DD-PBE0 on HSE06 geometries predicts that Ti-site Cr in rutile O2Ti (space group P42/mnm) (charge 0, spin 1, about C2 symmetry, nucleus: Cr with 6 O at 1.76 to 2.08 Å, part of the defect and with the most spin) has a ∫(ρ↑ − ρ↓) dV over the atom's Voronoi cell of 1.968 electrons.
HSE gives H interstitial close to the Ge(001)/SiO2 interface (1.0 Å into the amorphous SiO2 from interface 2, bonded to 1 O at charge +1, bonded to 1 Ge at charge -1) (remark: one site in one model; shallow levels aren't counted; its rebonding leaves an atom further out short of a bond; its depth differs with its charge) a thermodynamically stable charge state with the Fermi level at the Ge valence band maximum of 1 e and a stable defect charge at the n-type limit of the Ge gap (E_F = E_CBM) of -1 e.
DD-r2SCAN gives O-site N in theta-Al2O3 (on the O site with 3 Al neighbours at a mean 1.83 Å, net spin 0 μB at charge +3 and 1 μB at charge +2) (remark: it has rearranged away from the named sites; the same atoms are lower as another defect) a (+3/+2) CTL above the VBM of 1.34 eV and a (+3/+2) CTL below the CBM of 7.31 eV.
ωB97X-D3(BJ) predicts that the exit-channel complex of the gas-phase BBr3 + Al(C2H5)3 → BBr2CH2CH3 + Al(C2H5)2Br ligand exchange (singlet) has a S_rel (298 K, 1 bar, separated reactants as zero) of -185.6 J/(mol K), a Br–Al bond length (additional bond between the reactants) of 2.46 Å, a Mayer bond order of the additional Br–Al bond between the two reactants of 0.60 and a sum of Hirshfeld charges on the atoms of the first reactant of 0.02 e.
r²SCAN predicts that Ga on Si's site in MoSi2 (space group I4/mmm) (remark: not checked against measurements; may not be converged with the cell's size) has a defect formation energy of dissolved Ga, chemical potentials fixed by bulk Ga and bulk Si of 0.46 eV.
r²SCAN predicts that an extra Mo atom in amorphous Y2Si2O7 (charge +2, mean over cells) (remark: a learned potential made the glass) has a q_Bader(Mo) at the migration saddle of 1.39 e, a total magnetization at the diffusion saddle point of 4 μ_B, a distance from Mo to its nearest atom at the transition state of migration of 2.13 Å and a distortion energy of the amorphous matrix at the saddle point for migration of 3.20 eV.
rev-vdW-DF2 gives Al(acac)I2 adsorbed on Al-terminated NiAl(100) (acac: acetylacetonate) a change in zero-point energy upon adsorption of -0.05 eV, a total net Bader charge summed over the adsorbate atoms of -2.78 e, a work function shift on adsorption at 1 adsorbate per 1.49 nm² of -0.01 eV and a harmonic ν_max of the adsorbate of 3043 1/cm.
B3LYP-D4/C-PCM gives the first intermediate in the cleavage of the Si–Ge bond of the SiGe cluster model Si(OH)3-Ge(GeH3)3 by HF in aqueous solution (3 further explicit waters, etchant at 1 mol/L, associative path; at this point: adduct) a distance between the central Si and the leaving Ge of 2.405 Å, a length of the new Si-F bond of 1.769 Å and an angle between the newly formed bond and the leaving-group bond of 87 °.
r²SCAN predicts that (Ge, Ce):ZrO2, antipolar orthorhombic Pbca, Ge/(all cations) = 3.12%, Ce/(all cations) = 3.12% (stress-free, one quasi-random Zr30GeCeO64 cell) (remark: not checked against measurements) has a shortest cell edge in the pseudocubic setting of 5.054 Å, a middle pseudocubic lattice parameter of 5.103 Å and a longest cell edge in the pseudocubic setting of 5.264 Å.
r2SCAN on r2SCAN+rVV10 geometries predicts that the adsorbed product of the step N2H4 → NH2* + NH2* (N2H4 dissociates at its N-N bond) on Cu(100) (clean surface) (coverage 0.99 per nm²) (remark: the product may have lower forms) has a work function after adsorption of 4.00 eV.
binary-encounter-Bethe (BEB) theory on G0W0 levels//ωB97X-D3(BJ) predicts that gaseous TeMe(SMe) (name: (methanethiolato)(methyl)tellurium) (remark: not checked against measurements) has a k_iz (Maxwellian, T_e = 2 eV) of 1.1e-15 m³/s, a k_iz (Maxwellian, T_e = 3 eV) of 6.7e-15 m³/s, a k_iz (Maxwellian, T_e = 5 eV) of 3.4e-14 m³/s and a k_iz (Maxwellian, T_e = 10 eV) of 1.4e-13 m³/s.
HSE gives an O vacancy with added 2 F near the interface of amorphous HfO2 on amorphous InGaZnO4 (2.0 Å into the amorphous InGaZnO4 from interface 2) (remark: one site in one model) a M_tot (spin) for charge state 0 of 0.00 μ_B.
PBEsol ΔSCF on r2SCAN+rVV10 geometries predicts that a surface Hf atom (bonded to 6 O, and to N of the adsorbate; 0.9 Å below the adsorbate-free surface's top heavy atom) beside the adsorbed product of the step O-H* + Ta(NtBu)(NEt2)3 → O-Ta(NtBu)(NEt2)2* + HNEt2 on hydroxylated monoclinic HfO2(001), with 7.6 bridging OH per nm² (coverage 0.95 per nm²) (remark: its lab check passed, but had no case like this; the product may have lower forms; less sure for a transition metal in a compound) has a Hf 4f7/2 BE shift from the substrate signal of -0.07 eV.
r2SCAN with semicore states gives an O atom (bonded to 3 Ga at 1.82 to 1.86 Å) in amorphous oxide of Ga and Zn in the atomic ratio 1:1 (defect-free, quenched sample 7) (remark: such values missed their lab check; a learned potential made the glass) a ¹⁷O quadrupole coupling constant (C_Q) of 5.42 MHz.
DD-r2SCAN predicts that O-site As in baddeleyite (O2Zr) (on the O site with 3 Zr neighbours at a mean 2.09 Å, net spin 0 μB at charge +3 and 1 μB at charge +2, in a metastable form at charge +3) (remark: it has rearranged away from the named sites; one charge is never the lowest (negative U); such values missed their lab check) has a vertical photoluminescence energy for electron capture at charge +3 of 1.32 eV and a vertical optical ionization energy, electron to the conduction band, initial charge state +2 of 4.48 eV.
HSE06-D3(BJ)//r2SCAN+rVV10 gives the reaction Si-H* + Si2Cl6 → Si-Si(SiCl3)Cl2* + HCl (ligand exchange on a hydrogen-ended surface; SiCl3 = trichlorosilyl) on Si(110) slab whose topmost Si atoms each carry one H (1.25 nm² cell) (remark: its k-points omit Γ, so the gap may be too wide) an energy of the slab's lowest unoccupied state relative to the vacuum level after reaction and removal of any gas-phase product of -3.56 eV.
LAK ΔSCF on r2SCAN geometries gives the amorphous oxide of In and Zn in the atomic ratio 2:1 (defect-free, quenched sample 6) (remark: such values missed their lab check; a learned potential made the glass) a shift of the mean ΔBE (O 1s − In 3d) from its value in crystalline In2O3 of -0.12 eV and a shift of the mean ΔBE (O 1s − Zn 2p) from its value in crystalline ZnO of -0.48 eV.
ωB97M-V//ωB97X-D3(BJ) gives gaseous SiMe3(hfac) (name: (hexafluoroacetylacetonato)trimethylsilane) an E_cation(relaxed, weakly bound fragments) − E_cation(neutral geometry) of -1.53 eV and an E(anion, optimized) − E(anion, neutral geometry) of -0.56 eV.
r²SCAN predicts that Mg on Ga's site with added H near the interface of pseudomorphic Al0.25Ga0.75N on GaN(0001) (4.0 Å into the Al0.25Ga0.75N from interface 1, the Ga face, (0001), of GaN against Al0.25Ga0.75N) (remark: one site in one model; not checked against measurements) has an energy gain upon attaching an isolated hydrogen atom with the electron chemical potential at the VBM of GaN of 3.39 eV, a hydrogen binding energy referenced to the isolated atom (Fermi energy at the center of the GaN bandgap, positive if favorable) of 2.21 eV and a H binding energy relative to the gas-phase atom (positive when bound, electron chemical potential at the GaN CBM) of 1.03 eV.
transition-state theory with Eckart tunneling on ωB97M-V//ωB97X-D3(BJ) gives the gas-phase ligand-exchange reaction SiHCl3 + BBr3 → SiHBrCl2 + BBr2Cl (remark: not checked against measurements) a log10 k_HPL at 100 °C (k in cm³/molecule/s) of -32.0, a log10 k_HPL at 200 °C (k in cm³/molecule/s) of -28.4, a log10 k_HPL at 300 °C (k in cm³/molecule/s) of -26.0 and a log10 k_HPL at 400 °C (k in cm³/molecule/s) of -24.4.
r2SCAN+rVV10 predicts that one Ne atom in SnO2 in the amorphous state (at one cell's bottleneck, in a ring of 4 Sn and 4 O atoms, centred 1.66 Å from the nearest atom of the undisturbed glass, closest contact Ne to O 2.08 Å) (remark: a learned potential made the glass; bonds of the glass change) has a hopping distance for the barrier crossing of 3.4 Å, a largest net atomic displacement in the glass network on barrier crossing of 0.7 Å, a migration energy E_m for that individual jump from its shallower side, computed with coarser settings of 1.01 eV and a ΔE‡ for that one hop from the deeper to the shallower site (coarser settings) of 2.18 eV.
PBEsol ΔSCF on r2SCAN+rVV10 geometries gives a surface Ta atom (bonded to 5 N, and to Cl and Ti of the adsorbate; 0.5 Å below the adsorbate-free surface's top heavy atom; one of 2 alike) beside intact adsorbed TiCl4 on clean cubic TaN(100) in a distorted geometry (coverage 0.65 per nm²) (remark: its lab check passed, but had no case like this; the thin slab distorts; the surface is metastable, as it has a lower form; the slab is probably too thin, so it may be 0.4 eV off) a Ta 4f7/2 BE shift from the substrate signal of -0.16 eV.
r²SCAN gives Os diffusing by the vacancy mechanism in MoP (space group P-6m2) (on Mo's site, paired with a vacancy of Mo) (remark: not checked against measurements; a structure wasn't relaxed in its final electronic state) a vacancy–solute binding energy, positive for attraction of 0.23 eV.
RPBE//rev-vdW-DF2 gives the reaction N2H4* → 2 NH2* on Mo(110) precovered with 1.1 C6H6 per nm² (1.75 nm² cell) (remark: not checked against measurements) a reaction energy relative to isolated adsorbed species, without coadsorbate interactions of -2.70 eV.